{"compound": "amorphous In-Ga-O with In:Ga = 1:5", "system": "O atom (bonded to 1 In and 2 Ga; 3.16 Å from the defect) at an O vacancy holding one H (charge -1; as H on metal; the missing O was bonded to 3 Ga; nearest metals Ga at 1.9 Å, Ga at 2.1 Å, Ga at 2.2 Å, Ga at 3.2 Å and Ga at 3.3 Å)", "method": "HSE06 on r2SCAN geometries", "remark": "such values missed their lab check; a learned potential made the glass; metals trap two of the electrons, and in HSE06 such forms are almost never as stable as charge +1", "quadrupole coupling C_Q of ¹⁷O [MHz]": 4.84}
{"compound": "amorphous In-Ga-Zn oxide (In:Ga:Zn = 3:2:1)", "system": "O atom (bonded to 2 In and 2 Zn; 2.62 Å from the defect) at an O vacancy holding one H (charge -1; as H on metal; the missing O was bonded to 1 In, 2 Ga and 1 Zn; nearest metals Ga at 1.8 Å, In at 1.9 Å, Ga at 2.3 Å, Zn at 2.3 Å and Ga at 3.5 Å)", "method": "LAK on r2SCAN geometries", "remark": "such values missed their lab check; a learned potential made the glass; metals trap two of the electrons, and in HSE06 such forms are almost never as stable as charge +1", "quadrupole coupling C_Q of ¹⁷O [MHz]": 2.51}
{"compound": "amorphous 2:3:1 indium-gallium-zinc oxide", "system": "O atom (bonded to 1 In and 2 Ga; 3.28 Å from the defect) at interstitial H (charge -1; as H on metal; nearest metals In at 1.8 Å, Ga at 1.9 Å, In at 2.5 Å, Zn at 2.6 Å and In at 3.2 Å)", "method": "LAK on r2SCAN geometries", "remark": "such values missed their lab check; a learned potential made the glass; usually not the lowest form at this charge", "quadrupole coupling C_Q of ¹⁷O [MHz]": 4.58}
{"compound": "amorphous Ga-Zn oxide (Ga:Zn = 2:1)", "system": "O atom (bonded to 1 Ga and 3 Zn at 1.91 to 2.02 Å), defect-free, quenched sample 4", "method": "HSE06 on r2SCAN geometries", "remark": "such values missed their lab check; a learned potential made the glass", "quadrupole coupling C_Q of ¹⁷O [MHz]": 2.49}
{"compound": "amorphous In-Zn-O with In:Zn = 2:1", "system": "O atom (bonded to 2 In and 2 Zn at 2.06 to 2.15 Å), defect-free, quenched sample 4", "method": "HSE06 on r2SCAN geometries", "remark": "such values missed their lab check; a learned potential made the glass", "quadrupole coupling C_Q of ¹⁷O [MHz]": -1.52}
{"compound": "amorphous Ga-Zn-O with Ga:Zn = 5:1", "system": "O atom (bonded to 3 Ga at 1.87 to 1.90 Å), defect-free, quenched sample 4", "method": "HSE06 on r2SCAN geometries", "remark": "such values missed their lab check; a learned potential made the glass", "quadrupole coupling C_Q of ¹⁷O [MHz]": 6.42}
{"compound": "amorphous In-Ga oxide (In:Ga = 2:1)", "system": "O atom (bonded to 3 In at 2.04 to 2.31 Å), defect-free, quenched sample 3", "method": "HSE06 on r2SCAN geometries", "remark": "such values missed their lab check; a learned potential made the glass", "quadrupole coupling C_Q of ¹⁷O [MHz]": 5.82}
{"compound": "amorphous Ga-Zn-O with Ga:Zn = 1:1", "system": "O atom (bonded to 1 Ga and 2 Zn at 1.81 to 1.96 Å), defect-free, quenched sample 3", "method": "HSE06 on r2SCAN geometries", "remark": "such values missed their lab check; a learned potential made the glass", "quadrupole coupling C_Q of ¹⁷O [MHz]": 5.12}